orthorhombic AgK2Sb (space group Cmcm, No. 63) by DFT-r2SCAN => theoretical energy gap 1.4 eV
monoclinic AlTa5 (space group P2/m, No. 10) by DFT-r2SCAN => a-axis lattice constant 4.519 Å, unit-cell edge length b 3.449 Å, c-axis lattice parameter 7.169 Å, mass per unit volume 14.59 g/cm³, average distance from each atom to its closest neighbor 2.816 Å, avg. distance from Al to its 14 NNs 3.024 Å
tetragonal InPO4 (space group I4_1/amd, No. 141), neutral vacant P site, 36-atom cell, μ_i = μ_i(pure element) by r2SCAN+D3(BJ)-ATM (remark: doubtful: it includes the strain energy of another functional's geometry) => E_form 13.0 eV
monoclinic As2OS2 (space group C2/m, No. 12) by HSE06+D3 => volume 19 Å³ per atom
tetragonal Zn7PdCa2 (space group P-4m2, No. 115), neutral Pd on the Zn site (site 1 of 5), 30-atom supercell by DFT-HSE06 (remark: doubtful) => electronic density of states near the Fermi level (within about 0.4 eV) 0.332 states/eV per atom
SrMg2Pt (space group R3m), (11-20) surface, 13.8 Å film by DFT-PBEsol => electron work function 3.1 eV
BaZnSe2 (space group Pnma) by DFT-PBEsol => volume 28 Å³ per atom
Pb2SnSTe2 (space group P3m1), (11-20) surface, 8.8 Å film by MS1 => ionization potential 4.6 eV
Na2HgBr4 (space group Cmmm), neutral Hg-on-Na antisite, 28-atom cell by DFT (LDA) (remark: doubtful) => total magnetization of the cell 0.313 μ_B, largest local magnetic moment (spin contribution) 0.179 μ_B
tetragonal TaNiO4 (space group I4_1md, No. 109) by PBEsol+U => largest local magnetic moment (spin contribution) 1.062 μ_B
Sr2Sb2Te, (101)-oriented film, thickness ≈ 12 Å, indices referred to the ordered cell, Nb substituted for the outermost Sb by DFT-PBEsol => electron work function 2.9 eV
monoclinic Zn5Au (space group P2_1/m, No. 11) by HSE12s => electronic density of states near the Fermi level (within about 0.4 eV) 0.219 states/eV per atom
(110)-oriented tetragonal Cu2RuHf3 surface (space group P4/mmm, No. 123), 9.1-Å-thick slab by optB88-vdW => electron work function 3.9 eV
MgScPt, (001) film, about 8 Å thick (on the ordered crystal's own axes), with Hf for the outermost Sc by DFT-r2SCAN => electronic density of states near the Fermi level (within about 0.2 eV) 0.737 states/eV per atom
YPd3Au4 (space group C2/m), neutral Y-on-Pd antisite (next to 8 Au and 4 Pd), 32-atom cell, from the pure elements by DFT-PBEsol => E_form -2.5 eV
CuMoO4-III (space group P-1), Co substituting for Cu, 1 in 4 by DFT-HSE06 (remark: not the ground state) => theoretical energy of the lowest unoccupied state relative to the highest occupied state 2.135 eV, total magnetization of the cell 6 μ_B, largest local magnetic moment (spin contribution) 2.647 μ_B